Simulation summary

the gas-phase dissociative ionization e⁻ + ZnHF → ZnF⁺ + H + 2 e⁻ by r2SCAN-D4//ωB97X-D3(BJ) (remark: not checked against measurements) => thermochemical threshold energy at 0 K 13.07 eV
GeH4 adsorbed on α-cristobalite SiO2(101) with 4.9 single silanols per nm², coverage 0.61 per nm², intact by r2SCAN+rVV10 => net Bader charge on the adsorbate 0.02 e, vacuum level shift on adsorption -0.08 eV
gaseous MnCpF, name: (cyclopentadienyl)fluoromanganese by B2GP-PLYP-D3(BJ)//ωB97X-D3(BJ) (remark: not checked against measurements; a ground state's spin is unsure; the ion may have a lower form) => adiabatic electron affinity 0.28 eV, anion vertical detachment energy 1.41 eV
Cu(111)/w-AlN(0001)/Cu(111) capacitor in short circuit, idealized single-domain stack with sharp interfaces, film of 8 cation planes, its in-plane lattice imposed on cubic close-packed Cu by r2SCAN+rVV10 (remark: not checked against measurements) => lower principal strain of the electrode to fit the film (positive if tensile) 2.2 %, higher principal strain of the electrode to fit the film (positive if tensile) 2.2 %
gaseous IrH(PF3), name: hydrido(trifluorophosphine)iridium by ωB97M-V//ωB97X-D3(BJ) (remark: not checked against measurements; includes a large, rough spin-orbit shift) => adiabatic electron affinity 2.32 eV
zinc-blende AlP in F-43m, H on P's site, neutral, H relaxed off the site, like an interstitial beside a vacancy, 1e20 defects/cm³ by r2SCAN + T-matrix and Boltzmann transport (remark: this method missed its lab check) => lattice thermal conductivity at 300 K (free paths limited by boundaries to 20 nm) 9.91 W/(m K), lattice thermal conductivity at 300 K (free paths limited by boundaries to 100 nm) 17.5 W/(m K), lattice thermal conductivity at 300 K (free paths limited by boundaries to 1000 nm) 26.0 W/(m K)
ZrN in Fm-3m, slip by 1/2[1-10] on (111) by RPBE on r2SCAN geometries (remark: not checked against measurements) => unstable stacking fault energy (also relaxed sideways) 1383 mJ/m²
Ru(0001), with a quarter layer of O in hcp hollows (2×2), surface Ru atom (bonded to 9 Ru, and to N of the adsorbate; 1.2 Å below the adsorbate-free surface's top heavy atom) beside intact adsorbed N2, coverage 0.99 per nm² by r2SCAN+rVV10 => shortest bond length Ru-Ru 2.62 Å, longest bond length Ru-Ru 2.71 Å, bond length Ru-N (to the adsorbate) 1.99 Å